Computed values

According to RPBE, Ti on the Si site at the (112)[11̄0] symmetric tilt grain boundary in C11b MoSi₂ (areal solute density 1/0.82 nm⁻²) (remark: not checked against measurements; the solute relaxes over 1 Å off that site) has a solute binding energy at the most stable site relative to a substitutional site in bulk MoSi₂, negative if bound of -1.30 eV.